Calculated properties

Calculations on a neutral Al-on-Ga antisite in Pt-Ga-Al compound PtGaAl₄ [Fddd] (supercell size: 24 atoms, reference: pure elements) with r2SCAN+SOC yield an E_form of 0.66 eV.